Computed values

Crystal & Symmetry & Theory & Remark & Energy of mixing from InS and GaS in the Pnnm structure [meV/atom] \\
\hline
ordered In$_{0.75}$Ga$_{0.25}$S & Pm & rSCAN & doubtful: it includes the strain energy of another functional's geometry & 12.43 \\